[GLLB-SC] Cd₂HgZn₃S₆ [P3m1, No. 156]: hole effective mass mh* harmonically averaged over directions = 0.520 m₀
[r2SCAN] K3PbSe3 [C2/m] (remark: doubtful): hole effective mass mh* harmonically averaged over directions = 0.665 m₀
[SCAN+rVV10] NaLiS [P4₂/mmc, No. 131] (remark: doubtful): hole effective mass mh* harmonically averaged over directions = 0.963 m₀
[PBEsol] MgAg2HfTe4 [I-42m]: hole effective mass mh* harmonically averaged over directions = 1.195 m₀, polycrystalline shear modulus in the Voigt-Reuss-Hill approximation = 8.49 GPa, VRH Young's modulus = 23.95 GPa, C11 = 53.84 GPa, C12 = 42.23 GPa, C13 = 38.94 GPa